Calculated properties

With rev-vdW-DF2, we obtain for a neutral Zn monovacancy (V$_\text{Zn}$) (site 2 of 3) in Ba$_2$Au$_3$Zn$_4$Ge [#115] (cell size N$_{atoms}$ = 30) an electronic density of states near the Fermi level (within about 0.4 eV) of 0.459 states/eV per atom.

With GGA-PBEsol, we obtain for NaAgF$_2$ [#12] a bulk elastic modulus of 39 GPa.

Calculations on substitutional C on the N site (C$_\text{N}$) (3-fold site) in Hf$_3$N$_2$O$_3$ [#36] (1 in every 8 substituted) with HSE06 hybrid DFT (remark: doubtful: it includes the strain energy of another functional's geometry) yield an energy of substitution of 4.7 eV.

Calculations on a slab cut parallel to the (11$\bar{2}$0) plane of Fe$_6$Co (slab thickness ca. 10 Å, Miller indices {321} referred to the underlying cubic lattice) with HSE06 hybrid DFT yield a net magnetic moment μ of 2.8 μB per atom.